First-principles data

crystal	symmetry	system	method	remark	result	observed
lutetia	-	(0001)-oriented film, ~12 Å thick	LAK	-	electron affinity χ 2.5 eV	-
GaInO3(10-11)	R-3	8.6 Å thick film	HSE06@PBE	-	electron affinity χ 5.0 eV	-
ordered Ga0.25Al0.75N	P-43m	point defect O_{N}, 1-in-16 replacement	GGA-PBEsol	doubtful	total magnetic moment per cell 0.176 μB; largest on-site spin moment 0.014 μB	-
AgAl2Pd(110)	Fm-3m	8.9 Å thick film	r2SCAN meta-GGA	-	density of states within about 0.2 eV of the Fermi energy 0.280 states/eV per atom	-
ordered Sc0.5Al0.5N	Cm	-	GGA-PBEsol	-	theoretical density 3.366 g/cm^3; mean nearest-neighbor separation 1.947 Å; average distance between Sc and its 4 nearest neighbours 2.055 Å	-
orthorhombic PdSe2	Pbca	(100) surface, 6.3 Å film	PET-MAD-S 1.6 (machine-learned potential)	-	E_surf 0.2 J m⁻²	-
CdMg5SeTe5	Cm	-	GGA-PBEsol	-	formation energy -0.8 eV atom⁻¹	-
HfSSi	P4/nmm	point defect Pb_{Hf}, -1% biaxial strain in the (001) plane, 1/8 doping	GGA-PBEsol	-	lattice parameter a 3.468 Å; c 8.212 Å; ⟨dNN⟩ (dopant site, 9-fold coordination) 2.844 Å; per-atom volume change ΔV/V0 2.625 %	-
FeNiAs4	R-3m	-	DFT-LDA	-	density of states within about 0.2 eV of the Fermi energy 0.600 states/eV per atom	-
ordered Ge0.5Si0.5O2	P-421m	point defect Ge_{Si} (q = 0), 24-atom cell, chemical potentials of the pure elements	r2SCAN meta-GGA	doubtful: it includes the strain energy of another functional's geometry	E_form 3.2 eV	-
ordered In0.5Ga0.5Se	R3m	two-dimensional (2D) nanosheet, 3-layer	revPBE+D3(BJ)	doubtful	ionization potential 5.0 eV	-
AgGeZr	I4/mmm	-	MACE-MPA-0 (machine-learned potential)	-	formation energy -0.5 eV atom⁻¹	-
O9RuSr3TiZr	P3m1	-	MACE-MPA-0 (machine-learned potential)	-	bulk elastic modulus 151 GPa	-
CuS2Sn	P4mm	two-dimensional (2D) nanosheet, 2-layer	rev-vdW-DF2	-	calculated energy band gap 0.0 eV	-
HfZrO4	P21	-	GGA-PBE	-	lattice parameter a 5.175 Å; b-axis lattice constant 5.228 Å; c 5.365 Å; theoretical density 7.747 g/cm^3; mean nearest-neighbor separation 2.091 Å; angle β between the conventional lattice vectors a and c 99.66 degrees	-
PdPtSbSn(11-20)	P3m1	8.2 Å thick film	PET-OMAD-S (machine-learned potential)	-	E_surf 1.0 J m⁻²	-
ordered InAs0.75P0.25	P-43m	-	PET-MAD-S 1.6 (machine-learned potential)	-	largest normal-mode wavenumber at the simulation cell's Brillouin-zone center 290.8 1/cm; mixing enthalpy with respect to F-43m InP and F-43m InAs 2.143 meV/atom	-
ZrO2	Pca21	(100) surface, 5.3 Å film	HSE06@PBE	-	ionization potential 8.6 eV	-
In2Ga3YN6	P3m1	C substituting for N (site 1 of 6), 16.7% C	B3LYP	doubtful	total magnetic moment per cell 0.120 μB; largest on-site spin moment 0.064 μB	-
sodium lanthanum oxide	I41/amd	-	GGA-PBEsol	-	lattice parameter a 4.768 Å; c 11.36 Å; theoretical density 4.987 g/cm^3; mean nearest-neighbor separation 2.417 Å; minimum nearest-neighbour distance 2.417 Å	a = 4.8, c = 11.29 Å (α-LiFeO2 type)
As2GaIn2Sb	Cm	point defect v_{Ga} (q = 0), 30-atom cell, chemical potentials of the pure elements	GGA-PBE	doubtful	E_form 2.6 eV	-
Mo2Co	I4/mcm	-	EAM (force field)	-	softest optical mode frequency at q = 0 (negative if unstable) 148.5 1/cm	-
PbSSnTe	R3m	-	r2SCAN meta-GGA	-	lattice parameter a 4.366 Å; c 21.54 Å	-
LaNaTe2(10-10)	R-3m	4.0 Å thick film	GGA-PBEsol	-	E_surf 0.6 J m⁻²	-